Formula  Space group  Theory  Specific surface energy [J/m2]
MnBa3N3 (11-22) surface  P63/m, no. 176  r2SCAN meta-GGA  0.56